r2SCAN gives Y2IrPd (P4/mmm) an Y 4d projected DOS at the Fermi level (states/eV per Y atom) of 0.44, an Ir 5d projected DOS at the Fermi level (states/eV per Ir atom) of 0.24 and a Pd 4d projected DOS at the Fermi level (states/eV per Pd atom) of 0.18.